Computed values

CoO6RuSb2 [P4mm, no. 99] by r2SCAN => magnetization M 0.36 μB per atom